| crystal | system | theory | remark | solution energy (taking up rock-salt SrO and giving off hexagonal La2O3) [eV per Sr] | magnitude of the change in the vacuum-level step ΔE_vac due to doping [eV] |
|---|---|---|---|---|---|
| free-standing 6-cation-layer (0001) slab of hexagonal P-3m1 La2O3 | indexed on a 3.9 × 3.9 × 6.1 Å cell, 2×2 cell, bare, doped with 2 Sr for La and 1 O vacancy per 53 Å² cell, dopants in the middle layers | r2SCAN+rVV10 | not checked against measurements | 0.697 | 0.22 |